Computed values

vdW-DF-cx gives tetragonal CdPb4SeTe4 in I4/mmm, no. 139 (remark: doubtful: it includes the strain energy of another functional's geometry) an E_f of -0.35 eV atom⁻¹. r2SCAN+rVV10 predicts that monoclinic Ti2NbTe6 in C2/m, no. 12 (remark: doubtful: it includes the strain energy of another functional's geometry) has an E_f of -0.70 eV atom⁻¹. r2SCAN+rVV10 gives triclinic C12H4P2Se2 in P-1, no. 2 an E_f of 0.40 eV atom⁻¹. DFT (r2SCAN) predicts that monoclinic SnMg4Sr4Ge3 in Pm, no. 6 has an E_f of -0.63 eV atom⁻¹. hybrid DFT (HSE06) gives rhombohedral InSn2N in R3m, no. 160 (remark: doubtful: it includes the strain energy of another functional's geometry) an E_f of 0.37 eV atom⁻¹. PET-OMAD-S (machine-learned potential) predicts that orthorhombic SnZnCuAgTe4 in Ama2, no. 40 has an E_f of -0.13 eV atom⁻¹. DFT (LDA) gives orthorhombic C5H3Br2N in Fmm2, no. 42 an E_f of 0.00 eV atom⁻¹. hybrid DFT (HSE06) predicts that ZrRuCoMg in F-43m (remark: doubtful: a missing or small moment may come from starting with too little spin, or none) has an E_f of -0.20 eV atom⁻¹. DFT (r2SCAN) predicts that tetragonal copper(I) vanadate (Cu3VO4) in I-42m, no. 121 has an E_f of -1.38 eV atom⁻¹. DFT-PBEsol gives trigonal ZnCd5S2Te4 in P3m1, no. 156 an E_f of -0.43 eV atom⁻¹. hybrid DFT (HSE06) gives TaMoCo3Al3 in Pmm2 (remark: doubtful: it includes the strain energy of another functional's geometry) an E_f of -0.19 eV atom⁻¹. r2SCAN+rVV10 gives Sn4Zn4Te3Se5 in Cmm2 (Cmm2 order with 42% unlike pairs) an E_f of -0.40 eV atom⁻¹. RPA@r2SCAN gives trigonal MgCa2O3 in P-3m1, no. 164 (remark: doubtful: it includes the strain energy of another functional's geometry) an E_f of -3.10 eV atom⁻¹. DFT-PBEsol predicts that La3Rh2InGa2 in Amm2 has an E_f of -0.65 eV atom⁻¹. TPSS gives monoclinic TaMoTiC3 in C2/m, no. 12 (remark: doubtful: it includes the strain energy of another functional's geometry) an E_f of -0.61 eV atom⁻¹. DFT (LDA) predicts that orthorhombic CrV in Imma, no. 74 has an E_f of -0.09 eV atom⁻¹.